formula  space group  case  functional  result
Zn4SeTe3  Pmm2  -  Stillinger-Weber (force field)  bulk modulus 64 GPa
RhAu  P-6m2  on the lattice of IrRh  r2SCAN+SOC  density of states within about 0.2 eV of the Fermi level 1.201 states/eV per atom; largest spin moment on one atom 0.627 μB; largest orbital moment on one atom, in size 0.026 μB
CaMgTe2  R-3m  -  PBEsol  hole mass (harmonic mean over directions) 0.321 m_e; shear modulus (Hill average) 26.94 GPa; Young's modulus (Hill average) 67.41 GPa; elastic constant C11 78.92 GPa; elastic constant C12 26.34 GPa
La5SbP4  Immm  -  PBEsol  formation energy -1.47 eV/atom